DFT results

Crystal; Space group; System; Method; Remark; Calculated widest gap near the Fermi level [eV]; Calculated gap between filled and empty levels [eV]
ordered Rb₂S₀.₅Se₀.₅; P4/mmm; -; DFT (LDA); -; 1.616; 1.616
β-Al₂TiO₅; Cmcm; phosphorus atom occupying an aluminum lattice site (P_Al), 1 in 12; DFT-HSE06; doubtful: the cell isn't fully relaxed; 2.695; 2.695